Computed values

We ran r²SCAN on the AgCo2Ru (11-20) surface [No. 156] (3.9 Å thick layer) and found that its electronic density of states near the Fermi level (within about 0.2 eV) is 0.731 states/eV per atom, its spin polarization near the Fermi level is -49.10 % and its maximum site-projected spin moment is 2.193 μB. When AgCu3Ti2 [No. 156] is calculated with vdW-DF2, the electronic density of states near the Fermi level (within about 0.2 eV) is 0.808 states/eV per atom. We ran LDA on the Ni3Si4 (010) surface [No. 12] (9.0 Å thick layer) and found that its electronic density of states near the Fermi level (within about 0.2 eV) is 0.434 states/eV per atom. We ran PBEsol on the AlCTa2 (11-20) surface [No. 160] (7.7 Å thick layer) and found that its electronic density of states near the Fermi level (within about 0.2 eV) is 0.600 states/eV per atom. When the (10-10) surface of Y3Rh2Au3 [P-62m] (12.3 Å film) is calculated with PBEsol, the electronic density of states near the Fermi level (within about 0.2 eV) is 0.438 states/eV per atom. When a (110)-oriented slab of FePd2Zn (about 8 Å thick, with gallium in place of the outermost zinc) is calculated with vdW-DF-cx (remark: doubtful), the electronic density of states near the Fermi level (within about 0.2 eV) is 0.660 states/eV per atom and the spin polarization near the Fermi level is -60.95 %. We ran HSE06 on Ti5In2Sb [I4/mmm] and found that its electronic density of states near the Fermi level (within about 0.2 eV) is 0.574 states/eV per atom. We ran HSE06 on the Ag5Au7 (010) surface [No. 12] (13.0 Å thick layer) and found that its electronic density of states near the Fermi level (within about 0.2 eV) is 0.225 states/eV per atom. We ran HSE06 on the (100) surface of LaIrRhSnP [P4/nmm] (4.1 Å film) and found that its electronic density of states near the Fermi level (within about 0.2 eV) is 0.465 states/eV per atom. When the NbTi (110) surface [No. 221] (13.7 Å thick layer) is calculated with r²SCAN, the electronic density of states near the Fermi level (within about 0.2 eV) is 1.692 states/eV per atom. We ran PBEsol on the Al2CuMgPd2Y3 (110) surface [No. 38] (3.8 Å thick layer) and found that its electronic density of states near the Fermi level (within about 0.2 eV) is 0.810 states/eV per atom. When LaCu2F6 [C2/m] is calculated with PBEsol, the electronic density of states near the Fermi level (within about 0.2 eV) is 0.304 states/eV per atom, the spin polarization near the Fermi level is -100 %, the G_VRH is 14.55 GPa, the modulus of elasticity (Hill average) is 39.66 GPa, the maximum site-projected spin moment is 0.411 μB and the Poisson's ratio (Hill) is 0.362. We ran r²SCAN on the (010) surface of CaScNi2Al4 [Amm2] (4.0 Å film) and found that its electronic density of states near the Fermi level (within about 0.2 eV) is 0.746 states/eV per atom. We ran r²SCAN on the Mo6TaW5 (001) surface [No. 71] (6.7 Å thick layer) and found that its electronic density of states near the Fermi level (within about 0.2 eV) is 0.832 states/eV per atom. We ran LDA on the AlC2STi4 (11-20) surface [No. 187] (4.7 Å thick layer) and found that its electronic density of states near the Fermi level (within about 0.2 eV) is 0.736 states/eV per atom. We ran vdW-DF-cx on AlMgPt2 [No. 139] and found that its electronic density of states near the Fermi level (within about 0.2 eV) is 0.278 states/eV per atom and its avg. Fermi velocity v_F is 8.864 10⁵ m/s.